Calculated properties

DFT-r2SCAN run on Zr5InPb3 (space group P63/mcm), Hg substituting for In, 1 in 4 finished: DOS within ~0.4 eV of EF = 0.655 states/eV per atom
MN12-SX run on rhombohedral Sb (space group R-3m) finished: DOS within ~0.4 eV of EF = 0.099 states/eV per atom
DFT-r2SCAN run on ZrTiN (space group Pmmn), Hf substituting for Zr, 25% Hf finished: DOS within ~0.4 eV of EF = 0.648 states/eV per atom
TM run on NiCoSi (space group Pnma) finished: DOS within ~0.4 eV of EF = 0.795 states/eV per atom
r2SCAN-L run on AlNi2Mg (space group Fm-3m), neutral Al_Mg, 32 atoms per supercell finished: DOS within ~0.4 eV of EF = 0.552 states/eV per atom
r2SCAN+SOC run on Al2PdPtLa (space group P4/nmm), neutral Al_Pt, 30 atoms per supercell finished: DOS within ~0.4 eV of EF = 0.581 states/eV per atom
TM run on Sn2Ni (space group Pnma) finished: DOS within ~0.4 eV of EF = 0.495 states/eV per atom
HSEsol run on Nb6O (space group C2/m), neutral V_Nb (site 1 of 2), 28 atoms per supercell finished: DOS within ~0.4 eV of EF = 0.634 states/eV per atom
r2SCAN+D3(BJ)-ATM run on AlNbC (space group P4/nmm) finished: DOS within ~0.4 eV of EF = 0.445 states/eV per atom
DFT-r2SCAN run on Sr4SbP2 (space group I-42d), neutral Sb_P, 28 atoms per supercell finished: DOS within ~0.4 eV of EF = 0.729 states/eV per atom
r2SCAN+rVV10 run on TiW2NbSe8 (space group P-6m2), In substituting for W, 12.5% In finished: DOS within ~0.4 eV of EF = 0.452 states/eV per atom
M11-L run on Ba3Zr2O6 (space group I4/mmm), neutral O interstitial, 33-atom cell (remark: doubtful: the average over energy may be far from the value at the Fermi level itself, and can even change the other way) finished: DOS within ~0.4 eV of EF = 0.161 states/eV per atom
SOGGA run on Co6Ru (space group R-3m), Fe_Co (site 3 of 3), 4.17% Fe-doped finished: DOS within ~0.4 eV of EF = 1.258 states/eV per atom, spin polarisation of the electronic states near the Fermi level = -41.24 %, total spin moment ms of the cell = 37.14 Bohr magnetons, largest atomic spin magnetic moment = 2.546 Bohr magnetons
DFT-PBEsol run on Sr2Pd4As3 (space group C2), neutral As vacancy (4-fold site), 36-atom cell finished: DOS within ~0.4 eV of EF = 0.498 states/eV per atom
DFT-HSE06 run on Al3Ru5Ta2 (space group P-1) finished: DOS within ~0.4 eV of EF = 0.300 states/eV per atom
r2SCAN+rVV10 run on AgAuHf (space group I4mm), neutral V_Ag, 27 atoms per supercell finished: DOS within ~0.4 eV of EF = 0.468 states/eV per atom